1. trigonal NbSi$_4$C$_5$ [P3m1, trigonal], neutral interstitial Li atom (Li$_\text{i}$), 70-atom cell, from the pure elements: r2SCAN formation energy 0.66 eV
2. tetragonal NiCu [I4$_1$/amd, tetragonal], (001) surface plane, 12.2 Å film: HSE06 density of states within about 0.2 eV of the Fermi level 0.174 states/eV per atom, spin polarisation near the Fermi level -8.74 %, largest spin moment on one atom 0.946 μB
3. TlSe-type In$_{0.5}$Ga$_{0.5}$Te [I4/mcm, tetragonal], vanadium atom occupying a Ga lattice site, 1 in 8: HSE06 calculated gap between filled and empty levels 0.122 eV, net spin moment of the cell 2 μB, largest spin moment on one atom 2.101 μB
4. BaBe2ZnB2O6F2 [P-3], N substituting for O, 5.56% N: N12 net spin moment of the cell 1 μB, largest spin moment on one atom 0.597 μB
5. monoclinic VSnPtSe$_6$ [Cm, monoclinic], isolated sheet, 2 layers: r2SCAN (remark: doubtful) ionization potential 5.79 eV
6. BaSr$_2$Zn, (110) thin film, about 8 Å thick (on the ordered crystal's own axes), with La for the outermost Ba: HSE06 work function 2.69 eV
7. orthorhombic ZrCoZn$_4$ [Pmma, orthorhombic], neutral Zn vacancy defect (Vac$_\text{Zn}$) (next to 2 Co), 24-atom cell: r2SCAN+rVV10 density of states within about 0.4 eV of the Fermi level 0.547 states/eV per atom
8. Cu2ZnSnSe4 [I-42m], C substituting for Se, 1 in 16: PBEsol substitution energy 3.79 eV
9. triclinic Na$_2$Li$_2$HfO$_4$ [P$\bar{1}$, triclinic]: rSCAN calculated band gap 3.86 eV
10. Ba2BiNbO6 [C2/m]: MACE-MPA-0 (machine-learned potential) shear modulus (Hill average) 29.43 GPa, Young's modulus (Hill average) 81.91 GPa, Poisson's ratio (Hill average) 0.392, longitudinal speed of sound in a polycrystal 4.926 km/s, transverse speed of sound in a polycrystal 2.080 km/s, elastic Debye temperature 275.5 K
11. hexagonal Nb$_2$FeGa$_3$ [P6$_3$/mmc, hexagonal]: PBEsol bulk modulus 177 GPa
12. Sn3Ge8Si [Cm]: r2SCAN lattice constant a 15.45 Å, lattice constant b 4.142 Å, lattice constant c 9.912 Å